Calculated properties

Crystal & Symmetry & Case & Method & Remark & Result \\
\hline
LaRhGe3 & I4mm & r2SCAN structure & r²SCAN + SOC + Boltzmann transport with a constant relaxation time & the same calculation in r2SCAN missed its lab check on Hall coefficients for a constant mean free path & weak-field ordinary Hall coefficient at 295 K with the magnetic field along the a axis 2.40 ×10⁻¹⁰ m³/C; initial slope dρ_H/dB of the ordinary Hall resistivity at 295 K for B ∥ c (negative if electron-like) 4.64 ×10⁻¹⁰ m³/C; ordinary RH at 295 K (low-field limit, directional average, negative if electron-like) 3.15 ×10⁻¹⁰ m³/C \\
gaseous AgCl(N2) & - & name: chloro(dinitrogen)silver & ωB97M-V//ωB97X-D3(BJ) & - & silver 5s content of the orbital containing the added electron in the fragmented negative ion 75 %; chlorine 3p content of the orbital containing the added electron in the fragmented negative ion 9 %; fraction of the fragmented anion's excess-electron orbital lying outside the occupied free-atom shells 13 %; spatial extent (rms radius) of the excess-electron orbital in the fragmented anion 2.3 Å \\
amorphous SiO2 with 4.1 OH/nm² & - & Mo(CO)6 adsorbed on a full inhibitor layer of benzotriazole (bound by benzotriazole + OH* → C6H4N3* + H2O; 2.1 per nm²), less one molecule per cell,, 1.45 nm² surface unit cell, gas-phase pressure of 10 Pa & transition-state theory on ωB97M-V//r²SCAN+rVV10 & not checked against measurements; one patch of a glass that a learned potential made; the reference layer relaxed to a lower form; the slab has a lower form; with estimated vibrations & log10 θeq of the intact molecule at 250 °C, neglecting reactions -7.3 \\
HfZrO4 & Pc & interstitial O, polar orthorhombic phase, Hf and Zr in alternate (001) planes, charge -1, spin 1/2, about C1 symmetry, nucleus: Hf with 7 O at 2.06 to 2.22 Å, 2.07 Å from the atom with the most spin & DD-PBE0 on HSE06 geometries & this charge is never the stable one; the isotropic part lacks core polarization & isotropic hyperfine coupling constant of ¹⁷⁷Hf -10.6 MHz; axial hyperfine constant b of hafnium-177 with A∥ = a + 2b -0.42 MHz \\
Br atom loss from gaseous ZnClBr to form ZnCl & - & - & r²SCAN-D4//ωB97X-D3(BJ) & not checked against measurements & dissociation energy at 0 K 3.86 eV \\
uncovered Mo(110) substrate & - & one impact of a neutral 5 eV Cl atom, launched straight down at a 0 K slab, toward a spot 0.1 Å from the highest Mo atom, on a line 0.10 Å from a top Mo and 1.47 Å from another Mo 2.1 Å below the top, depths counted down from the highest host atom, negative values lying above it & r²SCAN molecular dynamics & one trajectory, not a mean & projectile's kinetic energy 69.9 fs into the simulation 2.14 eV; projectile's kinetic energy 89.8 fs into the simulation 1.50 eV \\
amorphous InGaZnO4 (cooled at 270 K/ps) & - & Ga atom (bonded to 5 O; 2.90 Å from the defect) at interstitial H (charge -1; as a hydroxyl; nearest metals Ga at 2.3 Å, Ga at 2.6 Å, In at 2.9 Å, Ga at 2.9 Å and Zn at 3.0 Å) & HSE06 on r²SCAN geometries & such values missed their lab check; a learned potential made the glass; metals trap two of the electrons, and in HSE06 such forms are almost never as stable as charge +1; includes a lasting rearrangement of the glass & quadrupole interaction constant C_Q of the ⁷¹Ga nucleus 19.5 MHz \\
single Pt atom adsorbed on Si(111) with a monolayer of H (one atop each top-layer Si atom) & - & allowing chemical reaction with the surface & DFT-PBEsol & the same calculation in r2SCAN+rVV10 missed its lab check; it reacts with the surface, and a lower structure may well be missing; the program warned about an electronic state & adatom adsorption energy vs. free atom, sign chosen so that positive means bound 5.26 eV \\
amorphous In-Ga-Zn-O (In:Ga:Zn = 2:3:1) & - & O atom (bonded to 2 In, 1 Ga and 1 Zn; 3.38 Å from the defect) at interstitial H (charge -1; as a hydroxyl; nearest metals Zn at 2.5 Å, Ga at 2.5 Å, Ga at 2.6 Å, Ga at 2.8 Å and Ga at 3.2 Å) & DFT-r2SCAN & such values missed their lab check; a learned potential made the glass; metals trap two of the electrons, and in HSE06 such forms are almost never as stable as charge +1 & electric quadrupole coupling constant C_Q of the O-17 nucleus -2.40 MHz; asymmetry parameter η of the electric field gradient tensor 0.71 \\
the gas-phase dissociative ionization e⁻ + AsOBr → AsBr + O⁺ + 2 e⁻ & - & - & B2GP-PLYP-D3(BJ)//ωB97X-D3(BJ) & not checked against measurements & thermochemical threshold Eth(0 K) 18.78 eV \\
AlMe3 adsorbed on bare CoSi2(111), ending in a Si-Co-Si trilayer & - & coverage 0.91 per nm², reacted: split into AlCH3 (on Co and Si) and 2 × CH3 (on Si), 2 Al-C bonds opened & rev-vdW-DF2 & not checked against measurements; counts from the monomer, though the vapour can be largely dimers; other products may be lower & energy change on reactive adsorption of the gas-phase molecule (negative if exothermic) -2.93 eV \\
gaseous SnEt2Cl⁺ & - & singlet, cation of: chlorodiethyltin & ωB97X-D3(BJ) & - & centre-to-ligand Sn–C distance 2.114 Å; Sn–Cl interatomic distance 2.262 Å; θ(C–Sn–C) 137 degrees; C–Sn–Cl angle 111 degrees \\